First-principles data

With ωB97M(2) with measured sublimation enthalpies and rev-vdW-DF2's formation energy of the solid, we obtain for the reaction Sc(Me-amd)Cp2(g) + 4 Al(CH3)3(g) → Al3Sc(s) + AlCp(g) + CpH(g) + CH3NCCH2(g) + 6 C2H4(g) + HCN(g) + 7 H2(g) (Me-amd: N,N'-dimethylacetamidinate) (remark: the same calculation in ωB97M-V missed its lab check) a reaction enthalpy at 298 K of 12.54 eV.

Calculations on the gas-phase dissociative ionization e⁻ + Hf(NH2)3(NMe2) → Hf(NH2)3⁺ + NMe2 + 2 e⁻ with r²SCAN-D4//ωB97X-D3(BJ) (remark: not checked against measurements) yield a thermochemical threshold energy at 0 K of 9.62 eV.